With optB88-vdW//rev-vdW-DF2, we obtain for the surface reaction BH2N(C(CH3)(NCH3))(CH3)(ads) → BHN(C(CH3)(NCH3))(CH3)(ads) + H(ads) on Ru(0001) (remark: not checked against measurements) a ΔE_rxn (species adsorbed separately) of -0.10 eV.

With rev-vdW-DF2//r2SCAN+rVV10, we obtain for the reaction Mo(C6H6)2 → Mo(C6H6)* + C6H6 on amorphous SiO2 with 4.1 OH per nm² (1.45 nm² cell) (remark: not checked against measurements; a structure isn't fully relaxed; one patch of a glass that a learned potential made; the slab has a lower form) an energy of the separated products relative to the separated reactants of 2.28 eV.